Simulation summary

## tetragonal Al6Co5Rh (P4/mmm, #123)
MACE-MPA-0 (machine-learned potential) results
formation energy per atom: -0.68 eV per atom

## Sr2ZrSnO6 (P4/mbm)
PBE results
formation energy per atom: -2.77 eV per atom